An In atom (bonded to 6 O; to 5 O without the defect; 2.60 Å from the defect) at interstitial H (charge +1; as a hydroxyl; nearest metals Zn at 2.5 Å, Ga at 2.5 Å, In at 2.6 Å, Zn at 2.6 Å and In at 2.9 Å) in amorphous InGaZnO4 was studied in LAK on r2SCAN geometries (remark: such values missed their lab check, which had only other elements; a learned potential made the glass; includes a lasting rearrangement of the glass), where its ¹¹⁵In quadrupolar coupling constant C_Q equals 361 MHz.